Relaxed structures from a DFT study of Sb on Ge's site next to Si on Ge's site in GeO2 (P42/mnm)

They can include metastable forms, forms that only their symmetry keeps from distorting, and reference structures, such as a clean host or a free molecule. Many lattices were held, and may come from another functional. Learned potentials proposed many of the starting structures, and made any amorphous part.

A supercell with the defect (26 Ge, 56 O, 1 Sb and 1 Si atoms, charge +1), relaxed in r2SCAN:
84
Lattice="-4.4116 0 8.6103 -8.8233 -4.4116 0 4.4116 -8.8233 -2.8701" pbc="T T T"
O -5.245 -12.404 -1.489
O 0.858 -9.682 -1.454
Ge -2.225 -11.047 -1.439
O -3.556 -9.686 -1.432
O -0.858 -7.96 -1.45
Ge 2.211 -6.625 -1.443
O 0.849 -5.269 -1.433
Ge -0.005 -8.829 -0.055
O -5.746 -10.171 -0.019
O -1.363 -10.179 0
Ge -4.398 -8.815 0.004
O -7.45 -7.499 0.012
O -3.059 -7.468 0.003
O 1.37 -7.484 -0.004
O -5.749 -5.769 0.01
O -1.362 -5.748 0.001
Ge -4.419 -4.412 0.003
Ge 0.005 -4.417 0.003
O -3.05 -3.064 0.02
O -1.314 -1.31 0.012
Si -8.824 -4.413 0.074
O -5.267 -12.371 1.43
Ge -6.579 -10.998 1.414
O -3.554 -9.688 1.437
O -5.252 -7.961 1.441
O -0.866 -7.944 1.383
Ge -6.622 -6.609 1.437
Ge -2.234 -6.58 1.433
O -7.999 -5.251 1.382
O -3.566 -5.262 1.448
O 0.86 -5.285 1.437
O -0.844 -3.561 1.441
O -5.268 -3.549 1.433
Ge -2.181 -2.196 1.436
O -7.432 -11.861 2.877
O -5.757 -10.167 2.876
O -1.391 -10.198 2.881
Ge -8.806 -8.827 2.87
Ge -4.41 -8.822 2.87
Sb 0 -8.824 2.909
O -7.474 -7.468 2.868
O -3.018 -7.495 2.883
O -1.328 -5.788 2.883
O -5.782 -5.74 2.869
Ge -8.833 -4.421 2.861
Ge -4.423 -4.39 2.874
O -7.485 -3.083 2.862
O -3.048 -3.065 2.87
O -1.345 -1.35 2.876
Ge -6.6 -11.016 4.336
O -7.963 -9.69 4.31
O -3.556 -9.685 4.311
O -9.666 -7.974 4.311
O -5.262 -7.959 4.299
Ge -6.621 -6.61 4.305
Ge -2.231 -6.583 4.325
O -7.986 -5.274 4.305
O -3.568 -5.252 4.305
O -5.271 -3.539 4.312
Ge -6.654 -2.236 4.29
Ge -2.176 -2.243 4.306
O -3.546 -0.881 4.255
O -0.844 -7.969 4.459
O -7.511 -11.929 5.75
Ge -8.808 -8.83 5.746
Ge -4.412 -8.815 5.728
O -7.468 -7.475 5.74
O -3.076 -7.459 5.741
O -5.773 -5.748 5.741
O -1.364 -5.737 5.746
Ge -8.829 -4.409 5.741
O -5.773 -10.173 5.753
O -10.217 -5.734 5.753
Ge -4.424 -4.408 5.751
O -7.478 -3.07 5.75
O -3.08 -3.034 5.756
O -9.661 -7.962 7.173
Ge -11.003 -6.646 7.201
Ge -6.624 -6.608 7.174
O -7.981 -5.267 7.178
O -9.681 -3.548 7.185
O -5.265 -3.54 7.187
Ge -6.634 -2.223 7.211
O -3.567 -0.854 7.331

A supercell with the defect (26 Ge, 56 O, 1 Sb and 1 Si atoms, charge +1), relaxed in HSE06:
84
Lattice="-4.4116 0 8.6103 -8.8233 -4.4116 0 4.4116 -8.8233 -2.8701" pbc="T T T"
O -5.242 -12.404 -1.487
O 0.854 -9.68 -1.453
Ge -2.226 -11.046 -1.439
O -3.559 -9.683 -1.432
O -0.855 -7.963 -1.449
Ge 2.209 -6.623 -1.443
O 0.844 -5.266 -1.433
Ge -0.005 -8.83 -0.055
O -5.75 -10.171 -0.019
O -1.367 -10.181 0
Ge -4.397 -8.815 0.004
O -7.446 -7.497 0.011
O -3.057 -7.465 0.003
O 1.372 -7.481 -0.005
O -5.752 -5.771 0.009
O -1.365 -5.75 0.001
Ge -4.42 -4.411 0.003
Ge 0.004 -4.416 0.003
O -3.047 -3.06 0.02
O -1.318 -1.312 0.013
Si -8.824 -4.412 0.073
O -5.264 -12.373 1.429
Ge -6.579 -10.998 1.413
O -3.557 -9.686 1.437
O -5.248 -7.963 1.441
O -0.863 -7.946 1.383
Ge -6.621 -6.61 1.436
Ge -2.237 -6.578 1.433
O -3.569 -5.259 1.448
O 0.857 -5.283 1.436
O -8.001 -5.249 1.384
O -5.265 -3.551 1.433
O -0.84 -3.562 1.441
Ge -2.18 -2.195 1.437
O -7.431 -11.859 2.878
O -5.761 -10.169 2.875
O -1.392 -10.2 2.882
Ge -8.806 -8.827 2.869
Ge -4.41 -8.822 2.871
Sb 0 -8.823 2.909
O -7.47 -7.466 2.867
O -3.018 -7.49 2.883
O -1.333 -5.788 2.883
O -5.784 -5.744 2.869
Ge -8.833 -4.421 2.86
Ge -4.424 -4.389 2.874
O -7.483 -3.08 2.863
O -3.044 -3.064 2.87
O -1.348 -1.352 2.875
Ge -6.599 -11.016 4.336
O -7.967 -9.687 4.309
O -3.56 -9.683 4.311
O -9.662 -7.975 4.311
O -5.259 -7.961 4.3
Ge -6.621 -6.61 4.305
Ge -2.235 -6.579 4.326
O -7.989 -5.271 4.304
O -3.572 -5.249 4.306
O -5.269 -3.541 4.312
Ge -6.655 -2.237 4.29
Ge -2.175 -2.245 4.306
O -3.548 -0.88 4.255
O -0.842 -7.97 4.459
Ge -8.807 -8.831 5.745
Ge -4.412 -8.815 5.728
O -7.465 -7.472 5.74
O -3.073 -7.456 5.741
O -5.776 -5.75 5.741
O -1.369 -5.738 5.746
Ge -8.829 -4.409 5.74
O -7.476 -3.067 5.75
O -7.507 -11.925 5.75
O -5.777 -10.176 5.752
O -10.218 -5.739 5.752
Ge -4.425 -4.407 5.752
O -3.074 -3.033 5.756
O -9.657 -7.964 7.173
Ge -10.999 -6.65 7.2
Ge -6.624 -6.608 7.174
O -7.984 -5.264 7.178
O -9.678 -3.549 7.184
O -5.263 -3.542 7.187
Ge -6.634 -2.221 7.211
O -3.568 -0.854 7.33

A supercell with the defect (26 Ge, 56 O, 1 Sb and 1 Si atoms, charge +1), relaxed in PBEsol:
84
Lattice="-4.4116 0 8.6103 -8.8233 -4.4116 0 4.4116 -8.8233 -2.8701" pbc="T T T"
O -5.241 -12.399 -1.487
O 0.853 -9.686 -1.456
O -0.853 -7.955 -1.451
Ge -2.226 -11.046 -1.439
O -3.561 -9.689 -1.432
Ge 2.21 -6.625 -1.442
O 0.844 -5.273 -1.433
Ge -0.005 -8.83 -0.056
O -5.75 -10.164 -0.02
O -1.369 -10.176 0
Ge -4.398 -8.813 0.003
O -7.442 -7.505 0.011
O -3.054 -7.471 0.003
O 1.375 -7.488 -0.004
O -5.752 -5.766 0.01
O -1.368 -5.741 0.001
Ge -4.419 -4.412 0.004
Ge 0.005 -4.415 0.003
O -3.046 -3.069 0.021
O -1.318 -1.305 0.012
Si -8.823 -4.412 0.074
O -5.261 -12.366 1.429
Ge -6.577 -10.996 1.413
O -3.56 -9.692 1.436
O -5.246 -7.954 1.442
O -0.862 -7.936 1.376
Ge -6.622 -6.609 1.437
Ge -2.236 -6.578 1.433
O -8.003 -5.256 1.383
O -3.572 -5.265 1.45
O 0.855 -5.29 1.436
O -0.839 -3.556 1.441
O -5.264 -3.544 1.433
Ge -2.18 -2.195 1.436
O -7.423 -11.861 2.877
O -5.76 -10.161 2.877
O -1.401 -10.197 2.881
Ge -8.806 -8.827 2.869
Ge -4.409 -8.822 2.87
Sb 0 -8.823 2.909
O -7.469 -7.471 2.868
O -3.009 -7.502 2.883
O -1.329 -5.787 2.883
O -5.787 -5.735 2.87
Ge -8.833 -4.422 2.861
Ge -4.425 -4.388 2.875
O -7.481 -3.089 2.861
O -3.042 -3.07 2.868
O -1.349 -1.346 2.876
O -3.55 -0.889 4.248
Ge -6.598 -11.015 4.337
O -7.967 -9.694 4.309
O -3.562 -9.69 4.311
O -9.66 -7.97 4.312
O -5.256 -7.953 4.299
Ge -6.621 -6.61 4.305
Ge -2.232 -6.581 4.326
O -7.992 -5.279 4.305
O -3.573 -5.254 4.305
O -5.266 -3.533 4.313
Ge -6.657 -2.238 4.289
Ge -2.176 -2.245 4.306
O -0.841 -7.962 4.466
O -7.506 -11.932 5.75
Ge -8.806 -8.831 5.745
Ge -4.412 -8.814 5.727
O -7.462 -7.479 5.739
O -3.074 -7.46 5.74
O -5.778 -5.743 5.741
O -1.371 -5.73 5.747
Ge -8.829 -4.409 5.741
O -5.777 -10.167 5.754
O -10.226 -5.726 5.752
Ge -4.424 -4.408 5.752
O -7.474 -3.075 5.751
O -3.078 -3.034 5.755
O -9.654 -7.957 7.172
Ge -11.001 -6.647 7.2
Ge -6.624 -6.607 7.174
O -7.987 -5.272 7.178
O -9.675 -3.543 7.185
O -5.258 -3.534 7.188
Ge -6.635 -2.222 7.212
O -3.569 -0.86 7.337

A supercell with the defect (26 Ge, 56 O, 1 Sb and 1 Si atoms, charge +1), relaxed in RPBE:
84
Lattice="-4.4116 0 8.6103 -8.8233 -4.4116 0 4.4116 -8.8233 -2.8701" pbc="T T T"
O -5.241 -12.396 -1.492
O 0.854 -9.691 -1.456
Ge -2.227 -11.047 -1.439
O -3.56 -9.694 -1.432
O -0.853 -7.951 -1.45
Ge 2.211 -6.627 -1.443
O 0.845 -5.278 -1.433
Ge -0.005 -8.831 -0.055
O -5.749 -10.161 -0.021
O -1.369 -10.171 0
Ge -4.398 -8.812 0.003
O -7.441 -7.511 0.012
O -3.053 -7.476 0.003
O 1.376 -7.495 -0.004
O -5.751 -5.761 0.01
O -1.368 -5.736 0.001
Ge -4.417 -4.411 0.004
Ge 0.005 -4.416 0.003
O -3.044 -3.073 0.022
O -1.315 -1.297 0.011
Si -8.823 -4.412 0.073
O -5.26 -12.362 1.428
Ge -6.576 -10.996 1.412
O -3.561 -9.697 1.436
O -5.246 -7.949 1.442
O -0.86 -7.932 1.379
Ge -6.622 -6.607 1.437
Ge -2.235 -6.579 1.434
O -8.003 -5.259 1.379
O 0.855 -5.295 1.436
O -0.84 -3.552 1.441
O -5.263 -3.538 1.432
Ge -2.178 -2.193 1.436
O -3.572 -5.27 1.451
O -7.422 -11.867 2.876
O -5.76 -10.157 2.877
O -1.401 -10.191 2.881
Ge -8.806 -8.827 2.869
Ge -4.408 -8.821 2.87
Sb 0 -8.823 2.91
O -7.47 -7.475 2.867
O -3.006 -7.51 2.884
O -1.326 -5.785 2.884
O -5.788 -5.728 2.869
Ge -8.833 -4.423 2.859
Ge -4.425 -4.387 2.875
O -7.481 -3.094 2.861
O -3.042 -3.074 2.868
O -1.35 -1.341 2.877
Ge -6.598 -11.016 4.337
O -7.967 -9.699 4.309
O -3.562 -9.695 4.312
O -9.66 -7.965 4.312
O -5.256 -7.948 4.298
Ge -6.621 -6.61 4.305
Ge -2.231 -6.583 4.326
O -7.993 -5.285 4.305
O -3.572 -5.259 4.304
O -5.265 -3.528 4.314
Ge -6.657 -2.238 4.289
Ge -2.177 -2.245 4.307
O -3.551 -0.894 4.251
O -0.84 -7.959 4.468
O -7.51 -11.939 5.749
Ge -8.806 -8.832 5.746
Ge -4.413 -8.815 5.727
O -7.462 -7.484 5.739
O -3.075 -7.465 5.74
O -5.778 -5.738 5.741
O -1.371 -5.725 5.747
Ge -8.83 -4.41 5.74
O -5.778 -10.163 5.755
O -10.229 -5.719 5.753
Ge -4.422 -4.409 5.752
O -7.473 -3.08 5.752
O -3.08 -3.038 5.757
O -9.653 -7.951 7.171
Ge -11.002 -6.646 7.2
Ge -6.623 -6.607 7.174
O -7.987 -5.277 7.177
O -9.674 -3.538 7.186
O -5.257 -3.528 7.188
Ge -6.634 -2.222 7.213
O -3.57 -0.863 7.339
